Compound	Space group	System	Method	Result
(11-20)-oriented rhombohedral V<sub>2</sub>GaC surface	R-3m	7.3 Å film	BLYP	work function 3.28 eV
orthorhombic Mo<sub>12</sub>PtSi<sub>3</sub>	Pmmm	neutral V<sub>Mo</sub> (site 4 of 5), 32-atom cell	GGA-PBEsol	density of states within about 0.4 eV of the Fermi level 0.628 states/eV per atom